Relaxed structures from a DFT study of F on C's site at the C core of the Lomer edge dislocation in SiC (F-43m)

They can include metastable forms and reference structures, such as a clean host or a free molecule. Learned potentials proposed many of the starting structures, and made any amorphous part.

The defect in the dipole's cell (C279FSi280, charge +1), relaxed in r2SCAN:
560
Lattice="15.3561 -15.482 -1.5404 15.3562 15.482 1.5401 0 0 12.3218" pbc="T T T"
Si 15.322 -13.819 0
C 13.924 -12.651 0
C 16.973 -12.723 0
Si 15.751 -9.392 0.001
Si 18.829 -9.438 0.001
Si 12.742 -9.317 0
Si 9.727 -9.216 0.002
C 14.28 -8.259 0.001
C 17.317 -8.296 0.001
C 20.433 -8.347 0.001
C 8.182 -8.208 0.002
C 11.268 -8.213 0.001
Si 6.649 -5.166 0
Si 9.724 -5.166 0
Si 12.735 -5.071 0.001
Si 15.738 -4.972 0.008
Si 18.825 -4.935 0.006
Si 21.981 -4.884 -0.001
Si 25.145 -4.902 -0.01
C 8.187 -4.181 0
C 5.179 -4.063 0
C 11.195 -4.061 0
C 14.164 -3.9 0.002
C 17.226 -3.829 0.015
C 20.347 -3.776 0.006
C 26.762 -3.798 -0.002
C 23.582 -3.729 -0.019
Si 7.035 -1.042 0
Si 9.332 -1.042 0
Si 4.178 -0.679 0
Si 12.186 -0.676 0
Si 1.131 -0.584 0
Si 15.233 -0.574 0
Si 18.336 -0.504 -0.002
Si 28.744 -0.517 0
Si 21.603 -0.397 0.009
Si 25.556 -0.371 0
C 15.08 -14.906 1.541
Si 14.08 -11.562 1.541
Si 17.127 -11.629 1.541
C 18.761 -10.556 1.541
C 15.668 -10.485 1.541
C 12.682 -10.372 1.541
Si 8.185 -7.19 1.541
Si 11.272 -7.189 1.541
Si 14.291 -7.19 1.541
Si 17.329 -7.184 1.542
Si 20.438 -7.2 1.541
Si 23.551 -7.212 1.54
C 6.64 -6.183 1.54
C 9.732 -6.182 1.541
C 12.778 -6.118 1.541
C 15.793 -6.07 1.543
C 18.873 -6.063 1.543
C 21.997 -6.035 1.54
Si 8.186 -3.177 1.54
Si 5.251 -3.02 1.54
Si 11.121 -3.019 1.54
Si 14.037 -2.816 1.541
Si 26.86 -2.676 1.54
Si 23.626 -2.604 1.511
C 6.77 -2.052 1.54
C 9.601 -2.051 1.54
C 3.932 -1.761 1.541
C 12.439 -1.756 1.541
C 15.457 -1.653 1.545
C 21.924 -1.576 1.505
C 28.545 -1.614 1.541
C 25.348 -1.493 1.539
Si 6.232 1.434 1.54
Si 10.12 1.436 1.54
Si 3.051 1.598 1.54
Si 13.29 1.606 1.539
Si 16.339 1.697 1.528
Si 19.271 1.835 1.488
Si 27.662 1.759 1.539
Si 24.855 2.09 1.535
C 8.182 2.409 1.54
C 4.78 2.657 1.54
C 11.574 2.659 1.54
C 14.718 2.776 1.537
C 17.725 2.887 1.523
C 26.399 3.053 1.536
C 23.526 3.292 1.547
Si 6.62 5.947 1.54
Si 9.749 5.946 1.54
Si 12.893 6.043 1.538
Si 15.968 6.097 1.536
Si 18.99 6.16 1.541
Si 21.997 6.263 1.544
C 8.187 7.111 1.54
C 11.297 7.128 1.539
C 14.409 7.182 1.539
C 17.452 7.212 1.54
C 20.459 7.265 1.541
Si 18.999 10.406 1.54
Si 12.921 10.529 1.539
Si 16.005 10.49 1.54
C 14.524 11.618 1.54
C 17.571 11.572 1.54
Si 17.107 -2.716 1.56
Si 20.299 -2.659 1.552
C 18.579 -1.526 1.573
Si 22.263 2.023 1.552
C 20.675 2.967 1.587
Si 15.322 -13.819 3.081
C 13.924 -12.651 3.081
C 16.973 -12.723 3.081
Si 15.751 -9.393 3.081
Si 18.829 -9.439 3.081
Si 12.742 -9.317 3.081
Si 9.727 -9.216 3.079
C 14.28 -8.259 3.081
C 17.317 -8.297 3.081
C 20.434 -8.347 3.081
C 8.182 -8.208 3.079
C 11.268 -8.213 3.08
Si 6.65 -5.166 3.081
Si 9.725 -5.166 3.081
Si 12.735 -5.071 3.081
Si 15.738 -4.974 3.081
Si 18.828 -4.936 3.081
Si 21.992 -4.887 3.081
Si 25.15 -4.901 3.081
C 8.187 -4.181 3.081
C 5.18 -4.063 3.081
C 11.196 -4.061 3.081
C 14.165 -3.9 3.081
C 17.226 -3.836 3.081
C 20.36 -3.781 3.081
C 26.767 -3.799 3.081
C 23.589 -3.722 3.081
Si 7.034 -1.043 3.081
Si 9.329 -1.044 3.081
Si 4.18 -0.679 3.081
Si 12.173 -0.676 3.081
Si 1.136 -0.584 3.081
Si 15.199 -0.569 3.081
Si 21.995 -0.613 3.081
Si 28.759 -0.518 3.081
Si 25.6 -0.37 3.081
Si 18.257 -0.337 3.08
F 20.504 0.053 3.082
C 5.897 0.376 3.081
C 10.46 0.379 3.081
C 2.804 0.515 3.081
C 13.54 0.526 3.081
C 16.567 0.632 3.081
C 27.356 0.67 3.081
C 22.854 0.993 3.081
C 24.454 1.083 3.081
Si 8.181 3.578 3.081
Si 4.907 3.763 3.081
Si 11.45 3.765 3.081
Si 14.574 3.867 3.081
Si 17.609 3.959 3.081
Si 20.595 4.083 3.081
Si 26.485 4.1 3.081
Si 23.538 4.269 3.081
C 6.594 4.786 3.081
C 9.77 4.786 3.081
C 12.952 4.928 3.081
C 16.035 5.011 3.081
C 19.044 5.097 3.081
C 22.002 5.247 3.081
C 25.067 5.255 3.081
Si 11.302 8.272 3.08
Si 14.405 8.291 3.08
Si 17.444 8.284 3.081
Si 20.459 8.291 3.081
C 9.756 9.435 3.078
C 12.869 9.405 3.08
C 15.946 9.396 3.081
C 18.955 9.358 3.081
Si 14.649 12.72 3.08
Si 17.696 12.658 3.081
C 16.274 13.81 3.081
C 15.073 -14.906 4.621
Si 14.079 -11.562 4.622
Si 17.126 -11.629 4.621
C 18.762 -10.556 4.621
C 15.668 -10.485 4.621
C 12.682 -10.372 4.623
Si 8.185 -7.192 4.62
Si 11.272 -7.19 4.62
Si 14.291 -7.19 4.62
Si 17.329 -7.184 4.62
Si 20.438 -7.2 4.621
Si 23.551 -7.211 4.622
C 6.641 -6.183 4.621
C 9.732 -6.183 4.621
C 12.778 -6.118 4.621
C 15.793 -6.07 4.619
C 18.873 -6.063 4.619
C 21.997 -6.035 4.622
Si 8.186 -3.178 4.622
Si 5.251 -3.02 4.622
Si 11.121 -3.019 4.622
Si 14.036 -2.816 4.621
Si 17.106 -2.715 4.601
Si 20.299 -2.659 4.61
Si 26.86 -2.675 4.622
C 6.77 -2.052 4.622
C 9.601 -2.051 4.622
C 3.932 -1.761 4.621
C 12.439 -1.756 4.621
C 15.456 -1.653 4.617
C 28.545 -1.614 4.621
C 18.578 -1.526 4.588
C 25.348 -1.493 4.622
Si 6.232 1.434 4.621
Si 10.12 1.437 4.622
Si 3.051 1.598 4.621
Si 13.29 1.606 4.623
Si 16.339 1.697 4.633
Si 27.662 1.759 4.622
Si 22.262 2.023 4.609
Si 24.855 2.09 4.626
C 8.183 2.409 4.622
C 4.78 2.657 4.621
C 11.574 2.659 4.622
C 14.718 2.777 4.625
C 17.725 2.887 4.638
C 20.674 2.967 4.574
C 26.399 3.053 4.625
C 23.526 3.292 4.614
Si 6.621 5.947 4.621
Si 9.749 5.946 4.622
Si 12.894 6.044 4.623
Si 15.968 6.097 4.625
Si 18.99 6.16 4.62
Si 21.997 6.263 4.617
C 8.188 7.111 4.621
C 11.298 7.128 4.622
C 14.409 7.182 4.623
C 17.452 7.212 4.621
C 20.459 7.265 4.62
Si 18.999 10.406 4.621
Si 12.924 10.528 4.621
Si 16.007 10.49 4.621
C 14.526 11.618 4.621
C 17.572 11.572 4.621
Si 23.625 -2.604 4.65
C 21.924 -1.577 4.656
Si 19.27 1.835 4.673
C 17.226 -3.829 6.146
C 19.738 0.677 6.13
C 22.002 5.241 6.148
Si 15.319 -13.82 6.162
C 13.92 -12.652 6.161
C 16.971 -12.723 6.161
Si 15.751 -9.392 6.161
Si 18.829 -9.438 6.161
Si 12.742 -9.317 6.162
Si 9.728 -9.217 6.159
C 14.281 -8.259 6.161
C 17.317 -8.296 6.16
C 20.433 -8.347 6.161
C 8.182 -8.211 6.157
C 11.268 -8.213 6.16
Si 6.65 -5.167 6.162
Si 9.723 -5.168 6.162
Si 12.734 -5.072 6.161
Si 15.738 -4.972 6.154
Si 18.825 -4.935 6.156
Si 21.981 -4.884 6.163
Si 25.145 -4.902 6.171
C 8.187 -4.181 6.162
C 5.18 -4.064 6.162
C 11.194 -4.062 6.162
C 14.164 -3.9 6.16
C 20.347 -3.776 6.156
C 26.762 -3.797 6.163
C 23.582 -3.729 6.18
Si 7.035 -1.042 6.161
Si 9.332 -1.042 6.162
Si 4.178 -0.679 6.162
Si 12.186 -0.676 6.162
Si 1.131 -0.584 6.162
Si 15.233 -0.574 6.162
Si 18.336 -0.504 6.163
Si 28.744 -0.517 6.161
Si 21.603 -0.397 6.153
Si 25.556 -0.371 6.161
C 5.896 0.376 6.161
C 10.468 0.378 6.161
C 2.801 0.515 6.162
C 13.561 0.521 6.16
C 16.643 0.594 6.157
C 27.335 0.67 6.161
C 22.739 1.051 6.166
C 24.374 1.06 6.158
Si 8.182 3.578 6.162
Si 4.907 3.763 6.162
Si 11.454 3.764 6.163
Si 14.582 3.864 6.168
Si 17.619 3.95 6.184
Si 20.597 4.07 6.15
Si 26.486 4.101 6.164
Si 23.54 4.268 6.154
C 6.595 4.786 6.162
C 9.772 4.785 6.162
C 12.957 4.927 6.164
C 16.042 5.009 6.17
C 19.05 5.094 6.155
C 25.068 5.256 6.157
Si 11.303 8.272 6.164
Si 14.406 8.291 6.164
Si 17.446 8.283 6.162
Si 20.46 8.29 6.16
C 9.757 9.435 6.165
C 12.869 9.405 6.163
C 15.947 9.396 6.162
C 18.956 9.358 6.161
Si 14.649 12.72 6.162
Si 17.696 12.658 6.162
C 16.275 13.81 6.161
C 15.07 -14.907 7.702
Si 14.079 -11.562 7.702
Si 17.126 -11.629 7.702
C 18.761 -10.556 7.702
C 15.668 -10.485 7.702
C 12.681 -10.373 7.702
Si 8.183 -7.197 7.701
Si 11.271 -7.192 7.701
Si 14.291 -7.188 7.699
Si 17.327 -7.183 7.7
Si 20.435 -7.199 7.701
Si 23.547 -7.21 7.703
C 6.641 -6.185 7.702
C 9.729 -6.187 7.702
C 12.776 -6.119 7.701
C 15.793 -6.067 7.697
C 18.869 -6.061 7.698
C 21.991 -6.033 7.703
Si 8.186 -3.178 7.702
Si 5.251 -3.02 7.702
Si 11.12 -3.019 7.702
Si 14.035 -2.818 7.701
Si 17.091 -2.748 7.7
Si 20.254 -2.663 7.701
Si 26.844 -2.672 7.701
Si 23.568 -2.552 7.704
C 6.77 -2.051 7.702
C 9.601 -2.051 7.702
C 3.931 -1.761 7.702
C 12.44 -1.757 7.701
C 15.458 -1.662 7.7
C 18.555 -1.601 7.699
C 28.535 -1.614 7.701
C 21.772 -1.487 7.702
C 25.326 -1.486 7.701
Si 6.232 1.434 7.702
Si 10.131 1.436 7.702
Si 3.049 1.598 7.702
Si 13.313 1.602 7.702
Si 16.399 1.67 7.704
Si 19.424 1.767 7.7
Si 27.656 1.757 7.702
Si 22.257 2.073 7.702
Si 24.839 2.08 7.702
C 8.185 2.409 7.702
C 4.779 2.657 7.702
C 11.586 2.657 7.702
C 14.75 2.762 7.702
C 17.802 2.836 7.702
C 20.7 3.035 7.697
C 26.39 3.045 7.702
C 23.543 3.31 7.699
Si 6.621 5.947 7.702
Si 9.751 5.945 7.703
Si 12.897 6.042 7.704
Si 15.973 6.095 7.708
Si 18.995 6.157 7.701
Si 21.997 6.256 7.696
C 8.188 7.111 7.703
C 11.299 7.127 7.704
C 14.412 7.181 7.705
C 17.456 7.211 7.701
C 20.462 7.263 7.699
Si 19 10.406 7.702
Si 12.921 10.53 7.703
Si 16.006 10.49 7.702
C 14.524 11.618 7.702
C 17.572 11.572 7.702
Si 15.319 -13.82 9.242
C 13.92 -12.652 9.242
C 16.971 -12.723 9.242
Si 15.751 -9.391 9.241
Si 18.828 -9.437 9.242
Si 12.743 -9.316 9.241
Si 9.728 -9.217 9.244
C 14.282 -8.256 9.241
C 17.316 -8.294 9.242
C 20.431 -8.346 9.242
C 8.182 -8.211 9.246
C 11.269 -8.213 9.243
Si 6.649 -5.167 9.242
Si 9.723 -5.168 9.241
Si 12.732 -5.072 9.242
Si 15.731 -4.98 9.242
Si 18.819 -4.941 9.242
Si 21.969 -4.879 9.242
Si 25.133 -4.889 9.242
C 8.186 -4.181 9.242
C 5.179 -4.064 9.242
C 11.193 -4.062 9.241
C 14.161 -3.902 9.242
C 17.214 -3.848 9.242
C 20.339 -3.784 9.242
C 26.754 -3.794 9.242
C 23.552 -3.699 9.242
Si 7.035 -1.041 9.242
Si 9.333 -1.042 9.242
Si 4.177 -0.679 9.242
Si 12.189 -0.676 9.242
Si 1.129 -0.584 9.242
Si 15.239 -0.577 9.242
Si 18.344 -0.511 9.242
Si 28.74 -0.517 9.242
Si 21.553 -0.37 9.242
Si 25.547 -0.369 9.242
C 5.896 0.376 9.242
C 10.471 0.377 9.242
C 2.8 0.514 9.242
C 13.568 0.518 9.242
C 16.655 0.583 9.242
C 19.754 0.672 9.242
C 27.331 0.67 9.242
C 22.728 1.059 9.241
C 24.366 1.061 9.242
Si 8.184 3.578 9.242
Si 4.906 3.763 9.242
Si 11.46 3.762 9.242
Si 14.597 3.855 9.242
Si 17.647 3.924 9.242
Si 20.608 4.092 9.242
Si 26.484 4.098 9.242
Si 23.546 4.277 9.242
C 6.594 4.786 9.242
C 9.775 4.784 9.242
C 12.966 4.922 9.242
C 16.059 4.995 9.242
C 19.053 5.1 9.242
C 22.012 5.255 9.242
C 25.074 5.261 9.242
Si 11.301 8.273 9.245
Si 14.405 8.293 9.242
Si 17.448 8.282 9.242
Si 20.461 8.286 9.242
C 9.753 9.435 9.247
C 12.867 9.406 9.243
C 15.947 9.395 9.242
C 18.957 9.356 9.242
Si 14.642 12.721 9.242
Si 17.694 12.658 9.242
C 16.271 13.81 9.242
C 15.073 -14.906 10.782
Si 14.08 -11.561 10.781
Si 17.126 -11.629 10.782
C 18.761 -10.556 10.782
C 15.668 -10.484 10.782
C 12.683 -10.371 10.78
Si 8.185 -7.192 10.783
Si 11.272 -7.19 10.783
Si 14.291 -7.188 10.784
Si 17.327 -7.183 10.784
Si 20.435 -7.199 10.782
Si 23.547 -7.21 10.78
C 6.64 -6.183 10.782
C 9.731 -6.183 10.782
C 12.777 -6.118 10.783
C 15.793 -6.067 10.787
C 18.869 -6.062 10.785
C 21.991 -6.033 10.781
Si 8.186 -3.177 10.782
Si 5.251 -3.02 10.782
Si 11.12 -3.019 10.782
Si 14.035 -2.818 10.782
Si 17.091 -2.748 10.784
Si 20.254 -2.663 10.783
Si 26.844 -2.672 10.782
Si 23.568 -2.552 10.779
C 6.77 -2.051 10.782
C 9.601 -2.051 10.782
C 3.931 -1.761 10.782
C 12.44 -1.757 10.782
C 15.458 -1.662 10.783
C 18.555 -1.601 10.785
C 28.535 -1.614 10.782
C 21.772 -1.487 10.781
C 25.326 -1.486 10.782
Si 6.232 1.434 10.782
Si 10.131 1.435 10.782
Si 3.049 1.598 10.782
Si 13.313 1.602 10.781
Si 16.399 1.67 10.779
Si 19.424 1.767 10.783
Si 27.656 1.757 10.782
Si 22.257 2.073 10.781
Si 24.839 2.08 10.781
C 8.184 2.409 10.782
C 4.779 2.657 10.782
C 11.586 2.657 10.782
C 14.75 2.762 10.781
C 17.802 2.836 10.782
C 20.7 3.035 10.786
C 26.39 3.045 10.782
C 23.543 3.31 10.784
Si 6.62 5.947 10.782
Si 9.75 5.945 10.781
Si 12.897 6.041 10.78
Si 15.973 6.095 10.776
Si 18.995 6.157 10.783
Si 21.997 6.256 10.787
C 8.186 7.111 10.782
C 11.3 7.125 10.781
C 14.412 7.181 10.779
C 17.456 7.211 10.783
C 20.462 7.263 10.784
Si 18.999 10.406 10.782
Si 12.916 10.532 10.782
Si 16.004 10.491 10.782
C 14.521 11.619 10.782
C 17.57 11.572 10.782
C 5.896 0.376 12.322
C 10.468 0.378 12.323
C 2.801 0.515 12.322
C 13.562 0.521 12.323
C 16.643 0.594 12.326
C 27.335 0.67 12.323
C 22.738 1.051 12.317
C 24.374 1.06 12.325
Si 8.182 3.578 12.322
Si 4.906 3.763 12.322
Si 11.454 3.764 12.321
Si 14.582 3.863 12.315
Si 17.619 3.949 12.299
Si 20.597 4.07 12.333
Si 26.487 4.101 12.319
Si 23.54 4.268 12.329
C 6.594 4.786 12.322
C 9.772 4.785 12.321
C 12.957 4.926 12.32
C 16.042 5.008 12.314
C 19.05 5.093 12.328
C 22.002 5.241 12.335
C 25.069 5.256 12.326
Si 11.301 8.272 12.319
Si 14.405 8.291 12.32
Si 17.445 8.284 12.321
Si 20.459 8.29 12.323
C 9.753 9.434 12.317
C 12.867 9.405 12.321
C 15.946 9.396 12.322
C 18.955 9.358 12.322
Si 14.642 12.721 12.322
Si 17.694 12.658 12.322
C 16.271 13.81 12.322
C 19.738 0.677 12.353
